Calculated properties

crystal, space group, functional, remark, magnetic moment [μ_B/atom]
Ag2AlBO4, P4_2/nnm, r2SCAN, -, 0.00
Cu3Te4Cl4, Cmce, optB86b-vdW, the magnetic order is undecided, 0.09
YMo5, P4/mmm, r2SCAN, -, 0.00
Mg5Be7As8, C2/m, r2SCAN+rVV10, -, 0.00
SrLaAlTcO6, Pmma, r2SCAN, -, 0.00
HfW4C5, P6_3/mmc, r2SCAN, -, 0.00
Co3In2P4, P2_1/m, r2SCAN+rVV10, -, 0.00
Mg3Ni2Mn3O8, C222, r2SCAN+U, the magnetic order is undecided, 0.00
Mg4SnB2, P-3m1, r2SCAN, -, 0.00
Y2Cr3Sn5, Amm2, r2SCAN, the magnetic order is undecided, 0.36
CuCo2FeO5, P2_1, r2SCAN+U, the magnetic order is undecided, 0.26
AlSnAsO4, P4_2/m, r2SCAN+rVV10, -, 0.00
Mg2NiTi5N8, C2/m, r2SCAN, the magnetic order is undecided, 0.04
Bi2PN, P2, r2SCAN+rVV10, -, 0.00
Ru3S, P4/nmm, r2SCAN+rVV10, -, 0.00
GaMo3O6, R-3m, r2SCAN, -, 0.00